Formula & System & Method & Remark & Result \\
\hline
amorphous Al$_{2}$O$_{3}$ film surface with an areal OH density of 7.2/nm² & reaction O-[C3H9Si]* + Mo(NtBu)2(NMe2)2 → O-Mo(NtBu)2(NMe2)* + [C3H9Si]NMe2 (Mo(NtBu)2(NMe2)2 = bis(tert-butylimido)bis(dimethylamido)molybdenum) at a full inhibitor layer of (dimethylamino)trimethylsilane (bound by SiMe3(NMe2) + H* → SiC3H9* + C2H7N; 2.7 per nm²), less one molecule per cell,, 1.11 nm² cell, gas at 10 Pa & transition-state theory on ωB97M-V//r2SCAN+rVV10 & not checked against measurements; crowded by its periodic images; one patch of a glass that a learned potential made; the slab has a lower form; with estimated vibrations & log10 of the net rate per site in s⁻¹ at 150 °C, ignoring competing reactions -9.8; log10 of the net rate per site in s⁻¹ at 250 °C, ignoring competing reactions -9.0; log10 of the net rate per site in s⁻¹ at 350 °C, ignoring competing reactions -8.4 \\
Ru(0001) (clean surface) & reaction [C2H5S]* + Ru(tmm)(CO)3 → [C2H5S]Ru(tmm)(CO)2* + CO (Ru(tmm)(CO)3 = tricarbonyl(trimethylenemethane)ruthenium) at a full inhibitor layer of ethanethiol (bound by EtSH → C2H5S* + ½ H2; 6.3 per nm²), 1.57 nm² cell, gas at 10 Pa & transition-state theory on optB88-vdW//r2SCAN+rVV10 & not checked against measurements; from a constrained structure, not a true saddle; the final products' energy is unknown; with estimated vibrations & log10 of the net rate per site in s⁻¹ at 150 °C, ignoring competing reactions -56.0; log10 of the net rate per site in s⁻¹ at 250 °C, ignoring competing reactions -45.5; log10 of the net rate per site in s⁻¹ at 350 °C, ignoring competing reactions -38.4 \\
Mo(110) (clean surface) & reaction Ru(EtCp)2 → C14H17Ru* + H* (by C-H scission; Ru(EtCp)2 = bis(ethylcyclopentadienyl)ruthenium) at a full inhibitor layer of (dimethylamino)trimethylsilane (bound by SiMe3(NMe2) → SiC5H14N* + ½ H2; 2.0 per nm²), 1.54 nm² cell, gas at 10 Pa & transition-state theory on r2SCAN+rVV10 & not checked against measurements; assumes that the H is carried off; the inhibitors move aside, over an unknown barrier; with estimated vibrations & log10 of the net rate per site in s⁻¹ at 150 °C, ignoring competing reactions -5.2; log10 of the net rate per site in s⁻¹ at 250 °C, ignoring competing reactions -4.5; log10 of the net rate per site in s⁻¹ at 350 °C, ignoring competing reactions -4.0 \\
amorphous Si$_{3}$N$_{4}$ with 4.3 NH$_{2}$ and 4.3 NH per 100 Å² of surface & reaction N-H* + MoCl5 → N-MoCl4* + HCl at a full inhibitor layer of butanoic acid (bound by nPrCOOH + NH2* → C4H7O2* + NH3; 4.3 per nm²), 1.16 nm² cell, gas at 10 Pa & transition-state theory on r2SCAN+rVV10 & not checked against measurements; from a constrained structure, not a true saddle; its edge-sharing tetrahedra may be unusually reactive; its electronic state is in doubt; one patch of a glass that a learned potential made; the separated products may be too high; the slab has a lower form; with estimated vibrations & log10 of the net rate per site in s⁻¹ at 250 °C, ignoring competing reactions -14.1; log10 of the net rate per site in s⁻¹ at 400 °C, ignoring competing reactions -11.4; log10 of the net rate per site in s⁻¹ at 550 °C, ignoring competing reactions -9.7 \\